compound; space group; case; theory; remark; result
rock-salt PbSe; #225; bismuth substituting for selenium (Bi_Se); DD-RSH-CAM; "spin-orbit coupling matters here, and is left out; may be too deep; this method missed its lab check"; "(0/-1) thermodynamic transition level above the valence band edge 0.08 eV; (0/-1) thermodynamic transition level below the conduction band edge 0.46 eV"
(101)-oriented α-cristobalite SiO2 with 4.9 × 10¹⁴ surface OCH3 groups/cm²; -; "surface O atom (bonded to Si, and to Si of the adsorbate; 0.8 Å below the adsorbate-free surface's top heavy atom) beside reacted SiMe3(NMe2) (split into C3H9Si (on O) and C3H9N (with CH3 from the slab, with no bond to the surface)), coverage 0.61 × 10¹⁴ cm⁻²"; r2SCAN+rVV10; other products may be lower; "d(O–Si) 1.60 Å; oxygen–silicon bond distance to the adsorbate 1.66 Å"
La impurity replacing Hf at the 180° DW on (010) in the polar o-phase (Pca2_1) of HfO2; -; unflipped tetragonal distortion, zero polar-layer shift across the wall, q = -1, defect at x = 0, y = 0, z = 0 of the nonpolar parent cell, areal density 1/(106 Å²) on the wall, wall migration with oxygen remaining in the same tetrahedral hole; LDA on r2SCAN+rVV10 geometries; "not checked against measurements; uncorrected for its images' field, which can attract the wall; may be far too low, as this method favours a form midway through the step"; "energy barrier for the domain wall to step through the defect in the easier direction 0.054 eV; energy barrier for the domain wall to step through the defect in the harder direction 0.552 eV"
RuAl; Pm-3m; randomly placed Al vacancies, 2.8 per 100 lattice sites, or 6% of the Al sites, begun with parallel moments, atoms at rest, averaged over directions; r2SCAN + Kubo-Greenwood on PBEsol geometries; "this functional tends to overestimate metals' moments; relaxed without spin"; "single-spin-channel residual resistivity ρ_0 (spin parallel to the initial magnetisation) 31 μΩ cm; residual resistivity ρ_↓ of the spin channel antiparallel to the initial magnetic moments 51 μΩ cm"
vitreous InGaZnO4; -; reaction Ga-O + CH3OH → Ga-OCH3 + H-O of one molecule with one Ga-O bond, attack on the Ga of an GaO4 unit at one 1.84 Å bond chosen for a low saddle point, leaving O shared by 3 Ga at 114° and 152° to that bond; rev-vdW-DF2 on r2SCAN+rVV10 geometries; "the same calculation in r2SCAN+rVV10 missed its lab check on reaction energies; a learned potential made the glass; other bonds change too; the search is unsure in glasses with a metal; the attacked bond doesn't fully break"; reaction energy ΔE referenced to the isolated molecule and the bare glass, negative if favorable 0.89 eV
bare cubic TaN(100), distorted; -; C atom (bonded to 3 H and In) of intact adsorbed InMe3, coverage 0.65 per nm²; r2SCAN+rVV10; "the thin slab distorts; the surface is metastable, as it has a lower form; at best metastable, as a reacted form is lower"; "d(C–H) 1.09 Å; d(C–In) 2.17 Å; height above the topmost non-hydrogen atom of the adsorbate-free surface 2.7 Å"
Ni monomer at a close-packed step on V(110); -; -; transition-state theory on r2SCAN+rVV10 with PBEsol's prefactor; "this method missed its lab check on barriers; the adatom is metastable, as it's lower once it enters or rearranges the surface; the prefactor is assumed, and may be tenfold off"; "push-out rate per path for descending the step at 25 °C 1.5e+07 s⁻¹; push-out rate per path for descending the step at 100 °C 1.6e+08 s⁻¹; push-out rate per path for descending the step at 250 °C 2.4e+09 s⁻¹; push-out rate per path for descending the step at 400 °C 1.1e+10 s⁻¹"
monoclinic (P21/c) HfO2 with Sr on 3.12% of the cation sites, compensating vacancies on 1.56% of the O sites and uncompensated vacancies on 3.12% of the O sites; -; stress-free, one quasi-random Hf31SrO61 cell; r2SCAN+rVV10; -; "average transverse effective charge Z*_T of Sr 2.51 e; average transverse effective charge Z*_T of Hf 5.01 e; average transverse effective charge Z*_T of O -2.59 e"